DFT results

| Compound | Symmetry | System | Theory | Remark | Result |
|---|---|---|---|---|---|
| amorphous In-Ga-Zn oxide (In:Ga:Zn = 5:1:6) | - | H atom (neighbours Zn at 1.68 Å (which has 3 O), In at 1.87 Å (4 O), Zn at 2.23 Å (4 O); nearest O at 2.57 and 2.62 Å) at interstitial H (charge -1; as H on metal; nearest metals Zn at 1.7 Å, In at 1.9 Å, Zn at 2.2 Å, Zn at 3.3 Å and In at 3.5 Å) | r2SCAN meta-GGA | such values missed their lab check, which had only other elements; a learned potential made the glass; usually not the lowest form at this charge | nuclear quadrupole coupling constant C_Q of ²H 0.062 MHz; ηQ 0.37 |
| TiSi2 | Fddd, #70 | self-supporting film (orientation (010), thickness 0.62 nm), 9-atomic-layer slab, a shortest and c longest, Si termination on both sides, each cut 0.72 Å above the next Ti plane, ordered H overlayer adsorbed on the top side at a coverage of 4.9 atoms nm⁻² | RPBE on rescaled r2SCAN geometries | not checked against measurements | surface binding energy per adsorbed H atom with respect to ½ H2 (negative if favourable, not ZPE-corrected) -0.25 eV |
| rutile SnO2 | - | Mn_{Sn} defect, charge +1, spin 2, about C2v symmetry, nucleus: Mn with 6 O at 1.85 to 2.05 Å, part of the defect and with the most spin | r2SCAN on HSE06 geometries | not checked against measurements | ⁵⁵Mn quadrupole coupling constant CQ 2.17 MHz |
| β-SiC | - | Mg_{Si} defect, net spin moment: 2 μB for charge 0, 1 μB for charge -1 | HISS | this method missed its lab check | ε(1-/0) − Ev 1.04 eV; Ec − ε(1-/0) 1.71 eV |